Calculated properties

Calculations on TiVTaC3 (Imm2, orthorhombic) with PBEsol+DMFT yield a largest lasting magnetic moment of any d shell in the paramagnetic regime of 0.195 μ_B, a maximum equal-time d-shell moment of 1.745 μ_B and a quasiparticle mass enhancement of 1.146.
With PBEsol+DMFT, we obtain for YRhC2 (Amm2) (+1% uniaxial strain along [010]) a largest lasting magnetic moment of any d shell in the paramagnetic regime of 0.000 μ_B, a maximum equal-time d-shell moment of 1.250 μ_B and a quasiparticle mass enhancement of 1.047.
With PBEsol+DMFT, we obtain for ZrVC (Cmmm) a largest lasting magnetic moment of any d shell in the paramagnetic regime of 0.222 μ_B, a maximum equal-time d-shell moment of 1.839 μ_B and a quasiparticle mass enhancement of 1.200.
With PBEsol+DMFT, we obtain for Nb2RuNi (P4/mmm, tetragonal) a largest lasting magnetic moment of any d shell in the paramagnetic regime of 0.111 μ_B, a maximum equal-time d-shell moment of 1.734 μ_B and a quasiparticle mass enhancement of 1.210.
Calculations on Sn2V2CGe3 (Pmm2, orthorhombic) (in the unit cell of Sn2Si2CGe3) with PBEsol+DMFT yield a largest lasting magnetic moment of any d shell in the paramagnetic regime of 1.265 μ_B, a maximum equal-time d-shell moment of 2.280 μ_B and a quasiparticle mass enhancement of 1.825.
Calculations on Y4HfRu (P4/mmm) with PBEsol+DMFT yield a largest lasting magnetic moment of any d shell in the paramagnetic regime of 0.072 μ_B, a maximum equal-time d-shell moment of 1.451 μ_B and a quasiparticle mass enhancement of 1.007.
Calculations on ZrTiCu (P4/nmm) with PBEsol+DMFT yield a largest lasting magnetic moment of any d shell in the paramagnetic regime of 0.059 μ_B, a maximum equal-time d-shell moment of 1.666 μ_B and a quasiparticle mass enhancement of 1.067.
Calculations on MoNi3 (P6_3/mmc, hexagonal) with PBEsol+DMFT yield a largest lasting magnetic moment of any d shell in the paramagnetic regime of 0.261 μ_B, a maximum equal-time d-shell moment of 1.800 μ_B and a quasiparticle mass enhancement of 1.336.
With PBEsol+DMFT, we obtain for WTiC2 (R-3m, rhombohedral) a largest lasting magnetic moment of any d shell in the paramagnetic regime of 0.012 μ_B, a maximum equal-time d-shell moment of 1.504 μ_B and a quasiparticle mass enhancement of 1.029.
With PBEsol+DMFT, we obtain for FeRh4Ge3 (P4/mmm, tetragonal) a largest lasting magnetic moment of any d shell in the paramagnetic regime of 2.806 μ_B and a maximum equal-time d-shell moment of 2.943 μ_B.
With PBEsol+DMFT, we obtain for Sn2MnTe4 (C2/m, monoclinic) a largest lasting magnetic moment of any d shell in the paramagnetic regime of 3.994 μ_B and a maximum equal-time d-shell moment of 4.083 μ_B.
With PBEsol+DMFT, we obtain for MgLuNi2P2 (P-3m1, trigonal) a largest lasting magnetic moment of any d shell in the paramagnetic regime of 0.042 μ_B, a maximum equal-time d-shell moment of 0.938 μ_B and a quasiparticle mass enhancement of 1.165.
Calculations on Fe2Pd (Fd-3m, cubic) with PBEsol+DMFT yield a largest lasting magnetic moment of any d shell in the paramagnetic regime of 2.021 μ_B and a maximum equal-time d-shell moment of 2.466 μ_B.
Calculations on MnFe2Si (Fm-3m) with PBEsol+DMFT yield a largest lasting magnetic moment of any d shell in the paramagnetic regime of 2.662 μ_B and a maximum equal-time d-shell moment of 3.007 μ_B.
Calculations on Cu2CrAlO4 (C2/m, monoclinic) with PBEsol+DMFT yield a largest lasting magnetic moment of any d shell in the paramagnetic regime of 2.880 μ_B and a maximum equal-time d-shell moment of 3.035 μ_B.
Calculations on La2IrNi2 (Immm, orthorhombic) with PBEsol+DMFT yield a largest lasting magnetic moment of any d shell in the paramagnetic regime of 0.105 μ_B, a maximum equal-time d-shell moment of 1.033 μ_B and a quasiparticle mass enhancement of 1.238.